Simulation summary

Crystal	Symmetry	Theory	Remark	E_mix (ref. Ca₂MgSe₃ and Sr₂MgSe₃, both Immm) [meV per atom]
Sr₃CaMg₂Se₆	C2, #5	AM05	doubtful: the cell and its end members may not have kept one structure	4.613